Simulation summary

Q: What does BEEF-vdW give for Sr6S5Se (C2/m) (remark: doubtful: it includes the strain energy of another functional's geometry)?
A: The formation enthalpy is -2.26 eV per atom.

Q: What does OFR2 give for the Zr-Au-Ga compound Zr4AuGa (P4/mcc)?
A: The near-Fermi-level density of states (DOS, window half-width ≈ 0.4 eV) is 1.189 states/eV per atom.